Compound & Symmetry & Case & Theory & Remark & Result \\
\hline
amorphous indium gallium zinc oxide with an atomic ratio of In:Ga:Zn = 2:3:1 & - & H on metal at an O vacancy holding one H (charge -1; with two electrons trapped on metals) & HSE06 on r2SCAN geometries & such values missed their lab check, which had only other elements; a learned potential made the glass; most sites may ionize in a larger cell; some sites include a lasting rearrangement of the glass; most sites are probably less stable than at charge +1 & average absolute value of C_Q(²H) across 6 sites 0.090 MHz; ²H C_Q magnitude (min. of 6 sites) 0.073 MHz; largest ²H NMR quadrupolar coupling magnitude C_Q in a set of 6 sites 0.112 MHz; 1σ variation over 6 sites in the unsigned ²H NMR quadrupolar coupling C_Q 0.015 MHz \\
acid-assisted hydrolytic rupture of the Si–F bond in Si(SiH$_{3}$)$_{3}$–F (a cluster mimicking halogen-etched silicon) by the H$_{3}$O⁺ ion in aqueous media & - & 1 further explicit water, etchant at 1 mol/L, direct path with no adduct & ωB97M-V/C-PCM//B3LYP-D4 & this method missed its lab check; rough, as its top isn't a saddle; with so few waters the separated reactants lie too high, so the etchant seems too reactive & largest free energy barrier at 25 °C measured from the reactants or any preceding minimum 101.6 kJ/mol; log10 of the per-bond transition state theory rate in s⁻¹ at 25 °C in 1 M etchant -5.0 \\
the aqueous equilibrium [Co(H2O)6]²⁺ + C4H4NO2⁻ ⇌ [Co(C4H4NO2)(H2O)5]⁺ + H2O & - & ligand, in any protonation state: succinimidate & ωB97M-V/SMD//B3LYP-D4 with no outer waters & this method missed its lab check; the method's mean absolute error on like measurements is 8.1 log units & log K for binding at 25 °C 9.7; standard molar Gibbs energy of reaction at 25 °C -55.6 kJ/mol \\
hydroxylated α-Al$_{2}$O$_{3}$(0001) surface with 15.3 bridging OH groups per nm² & - & C atom (bonded to 3 H and Al) of intact adsorbed AlMe, surface concentration Γ = 0.73 nm⁻² & HSE06 ΔSCF on r2SCAN+rVV10 geometries & not checked against measurements; at best metastable, as a reacted form is lower; a bond of the surface opens & core-level C 1s binding-energy shift (relative to C bonded to 3 H and Al in gaseous AlMe) -2.69 eV \\
4-layer stack of InSe in AbbA BccB CbbC BccB stacking & - & stacking sequence read from the bottom up, capital letters denote anions & HSE06 on r2SCAN+rVV10 geometries & not checked against measurements & site-averaged electrostatic potential difference φ_2 − φ_1 (layers indexed bottom to top) 12.9 mV; site-averaged electrostatic potential difference φ_3 − φ_2 (layers indexed bottom to top) -0.5 mV; site-averaged electrostatic potential difference φ_4 − φ_3 (layers indexed bottom to top) -12.9 mV \\
orthorhombic (oIII, Pca2_1) Hf$_{0.25}$Zr$_{0.75}$O$_{2}$ with 6.25% of its oxygen sites left vacant without charge compensation & - & fully relaxed Zr$_{24}$Hf$_{8}$O$_{60}$ supercell, one special quasi-random structure & r2SCAN meta-GGA & not checked against measurements & direction-averaged clamped-strain static permittivity 25.2; direction-averaged optical permittivity 6.01; ε$_{aa}$(0) at fixed strain, a being the long axis 21.7; ε$_{b}$ at fixed strain (static) 26.7; static dielectric tensor component ε$_{33}$ at fixed strain, with 3 along the polar axis c 27.2 \\
amorphous Ga-Zn-O with Ga:Zn = 2:1 & - & Ga atom (neighbours O at 1.81, 1.81, 1.92 and 1.93 Å; nearest metal Zn at 2.85 Å; 3.94 Å from the defect) at an O vacancy (charge +1; the missing O was bonded to 2 Ga and 1 Zn; nearest metals Zn at 1.6 Å, Ga at 1.7 Å, Ga at 2.7 Å, Ga at 3.2 Å and Ga at 3.5 Å) & HSE06 on r2SCAN geometries & a learned potential made the glass; this form is never the stable one in HSE06 & site-projected s spin magnetisation (PAW sphere) 0.000 electrons; p spin population ρ$_{p}$ inside the atom's PAW sphere -0.001 electrons; net spin of d character in the atom's projector augmented-wave sphere 0.001 electrons \\
Ni(CO)$_{4}$ on Al/Ni-terminated NiAl(110) with 3.2 preadsorbed CH$_{3}$ per nm² & - & 0.94 nm² surface supercell & rev-vdW-DF2 & it may split as it lands & net Bader charge of the adsorbate -0.97 e; change in work function due to adsorption 0.39 eV; highest harmonic vibrational frequency of the adsorbate 2022 cm⁻¹ \\
gas-phase dissociative ionization e⁻ + phenol → C6H5O⁺ (SMILES Oc1[c]cccc1) + H + 2 e⁻ & - & - & B2GP-PLYP-D3(BJ)//ωB97X-D3(BJ) & this method's mean absolute error is over its lab check's limit & thermochemical threshold E$_{th}$(0 K) 13.29 eV \\
hexagonal CdS & - & B at the S position (BS) & r2SCAN+rVV10 & - & nearest-neighbour distance d$_{NN}$ of B (neighbour: S), charge +3 1.84 angstrom; displacement of B from the lattice site in charge state +3 2.74 angstrom; nearest-neighbour distance d$_{NN}$ of B (neighbour: S), charge +1 1.83 angstrom; displacement of B from the lattice site in charge state +1 2.93 angstrom \\
(3 NH$_{2}$ + 1 NH$_{3}$) per 4 top Al atoms on AlN(0001) & - & reaction NH2* + EtOH → OEt* + NH3 (EtOH = ethanol), 1.00 nm² surface unit cell & rev-vdW-DF2//r2SCAN+rVV10 & not checked against measurements; the polar slab has an unscreened field & reaction energy including product desorption, relative to the separated reactants -0.56 eV \\
Pd2Al3 & P-3m1 & Pd vacancy & RPBE + transition-state theory with r2SCAN vibrations & the same calculation in r2SCAN missed its lab check on diffusion in compounds & log10 of the defect diffusivity in the basal plane in cm²/s at 300 °C -17.4 \\
gaseous CClI⁺ & - & doublet, cation of: chloroiodomethylene & ωB97X-D3(BJ) & - & distance between the carbon and chlorine atoms 1.582 angstrom; distance between the carbon and iodine atoms 1.938 angstrom; Cl-C-I bond angle 138 deg \\
a-InGaZnO$_{4}$ at a low density of 4.75 g/cm³ & - & In atom (bonded to 5 O; 3.77 Å from the defect) at an O vacancy holding two H (charge 0; as two H on metals; the missing O was bonded to 2 In, 1 Ga and 1 Zn; nearest metals In at 2.0 Å, Ga at 2.3 Å, In at 2.5 Å, Zn at 2.5 Å and Zn at 3.4 Å) & LAK on r2SCAN geometries & such values missed their lab check, which had only other elements; a learned potential made the glass & QCC C_Q for In-115 -149 MHz \\
Ba-Pt-Sn compound BaPtSn$_{3}$ & I4mm, No. 107 & r2SCAN-relaxed structure & LAK + Boltzmann transport with a constant mean free path & the same calculation in r2SCAN missed its lab check & initial slope dρ_H/dB of the ordinary Hall resistivity for B ∥ a at 295 K (negative if electron-like) 0.466 ×10⁻¹⁰ m³/C; ordinary Hall coefficient R$_{0}$ in the low-field limit (T = 295 K, H ∥ c, negative for electrons) 6.83 ×10⁻¹⁰ m³/C; orientationally averaged weak-field ordinary Hall coefficient at 295 K 2.59 ×10⁻¹⁰ m³/C \\
rutile-phase TiO$_{2}$ & - & (101) film strained 25% of the way to the lattice of WO2, space group P21/c, the ideal rutile cell's axes, single domain at 0 K and fixed strain & DFT-LDA & the same calculation in r2SCAN+rVV10 missed its lab check; its symmetry isn't settled; undoped rutile TiO2 comes out much too soft & directionally averaged static relative permittivity ε$_{r}$ 510; out-of-plane static dielectric constant 463; static dielectric tensor component ε$_{aa}$ 338; ε$_{b}$(0) 416; total (ionic + electronic) dielectric constant in the c direction 790 \\
N_O in amorphous In-Ga-Zn-O (In:Ga:Zn = 1:3:2) & - & on the oxygen site formerly bound to gallium at 1.85 Å, indium at 2.06 and 2.12 Å and zinc at 2.47 Å & r2SCAN meta-GGA & a learned potential made the glass; not checked against measurements, and a related check on crystals missed; a single hole may be bound too weakly; one site in one model & U_eff 0.92 eV \\
interstitial F in the coincidence interface between Ta-terminated WC-type TaN(0001) and Si-terminated CoSi$_{2}$(111) & - & one solute atom per 0.86 nm², with TaN strained -2.2% and -2.2% to fit a 7:12 surface-cell match at 10.9° rotation & r2SCAN meta-GGA & not checked against measurements; an idealized interface, with no sites tried inside the TaN; the conductor would break within itself first & surface segregation energy of an interstitial solute from bulk CoSi$_{2}$ onto the CoSi$_{2}$ fracture surface (< 0 when bound) -4.37 eV \\
gas-phase reaction GeMe3(acac) → GeMe3 + acac & - & acac: acetylacetonato & a collision-limit estimate on ωB97M(2)//PBE0-D3(BJ) & not checked against measurements & log10 of the upper-bound first-order rate constant (s⁻¹) in the high-pressure limit at 200 °C -16.7; log10 of the upper-bound first-order rate constant (s⁻¹) in the high-pressure limit at 300 °C -10.3; log10 of the upper-bound first-order rate constant (s⁻¹) in the high-pressure limit at 400 °C -5.7 \\
single-layer NbOCl$_{2}$ with the NbOI$_{2}$-type structure & - & -4% in-plane biaxial strain, relaxed starting from a polar phase & r2SCAN meta-GGA & the same calculation in r2SCAN+rVV10 missed its lab check; it has no polar well & polar displacement of the metals along the metal-oxygen chain axis 0.000 Å \\
cation-deficient wurtzite GaN with 2.08% of cation sites vacant to compensate Ge on 6.25% of cation sites & - & fully relaxed, single Ga$_{44}$Ge$_{3}$N$_{48}$ SQS, single domain & r2SCAN+rVV10 & not checked against measurements & e33 piezoelectric coefficient 0.81 C/m2; e31 piezoelectric coefficient -0.42 C/m2; e15 piezoelectric coefficient -0.31 C/m2; effective thin-film piezoelectric coefficient e$_{31}$,f -0.62 C/m2 \\
OH adsorbed on Mo(110) precovered with 1.7 (CH3)3CN per nm² & - & 1.75 nm² cell & r2SCAN+rVV10//rev-vdW-DF2 & the same calculation in rev-vdW-DF2 missed its lab check on clean surfaces & formation energy w.r.t. H$_{2}$O(g) + H$_{2}$(g) -1.55 eV \\
amorphous In-Ga-Zn oxide (In:Ga:Zn = 2:2:1) & - & Zn atom (bonded to 4 O at 1.94 to 2.10 Å), defect-free, quenched sample 1 & r2SCAN meta-GGA & such values missed their lab check; a learned potential made the glass; the sign means little, as η is near 1 & QCC C_Q for Zn-67 -11.9 MHz; quadrupole asymmetry parameter η 0.96 \\
amorphous In-Ga-O with In:Ga = 1:1 & - & In atom (bonded to 5 O; 3.85 Å from the defect) at interstitial H (charge -1; as H on metal; nearest metals Ga at 1.6 Å, Ga at 2.0 Å, Ga at 2.8 Å, In at 3.2 Å and In at 3.2 Å) & r2SCAN meta-GGA & not checked against measurements; a learned potential made the glass; usually not the lowest form at this charge; without the cell's charged background, about 0.2 eV higher per unit of positive charge; with the core hole its sign may differ & In 1s XPS binding energy shift (initial-state approximation) referenced to the mean of all In sites in the defect-free film 0.21 eV; initial-state In 1s core-level binding energy shift relative to the same atom in the defect-free structure 0.01 eV \\